* zinc-blende gallium monophosphide (space group #216), defect pair of a sulfur atom occupying a phosphorus lattice site and a missing gallium atom (S_P–V_Ga), charge 0, spin 1, about C3v symmetry, nucleus: Ga with 4 P at 2.34 to 2.37 Å, 2.34 Å from the atom with the most spin, mean of 3 alike: HSE06 (remark: the isotropic part lacks core polarization) ⁶⁹Ga principal hyperfine coupling constant (smallest in magnitude) -22.3 MHz, ⁶⁹Ga A-tensor eigenvalue of intermediate magnitude -24.1 MHz, gallium-69 hyperfine parameter along the principal axis of strongest coupling -25.4 MHz
* hexagonal gallium mononitride, rhodium atom occupying a gallium lattice site (Rh_Ga), charge +1, spin 1/2, about C1 symmetry, nucleus: Ga with 4 N at 1.93 to 1.98 Å, 3.25 Å from the atom with the most spin: HSE06 (remark: the isotropic part lacks core polarization) ⁶⁹Ga principal hyperfine coupling constant (smallest in magnitude) 27.9 MHz, ⁶⁹Ga A-tensor eigenvalue of intermediate magnitude 29.2 MHz, gallium-69 hyperfine parameter along the principal axis of strongest coupling 37.2 MHz
* zinc-blende GaAs (space group F-43m), Si on As's site next to a vacancy of As, charge -1, spin 1/2, about C1 symmetry, nucleus: Ga with 3 As at 2.51 to 2.65 Å and 1 Ga at 2.90 Å, 3.57 Å from the atom with the most spin: HSE06 (remark: this charge is never the stable one; the isotropic part lacks core polarization) ⁶⁹Ga principal hyperfine coupling constant (smallest in magnitude) 239 MHz, ⁶⁹Ga A-tensor eigenvalue of intermediate magnitude 247 MHz, gallium-69 hyperfine parameter along the principal axis of strongest coupling 269 MHz
* beta-gallia, carbon interstitial (C_i), charge +1, spin 1/2, about C1 symmetry, nucleus: Ga with 6 O at 1.93 to 2.08 Å, 3.2 Å from the atom with the most spin: HSE06 (remark: this charge is never the stable one; the isotropic part lacks core polarization) ⁶⁹Ga principal hyperfine coupling constant (smallest in magnitude) 132 MHz, ⁶⁹Ga A-tensor eigenvalue of intermediate magnitude 132 MHz, gallium-69 hyperfine parameter along the principal axis of strongest coupling 146 MHz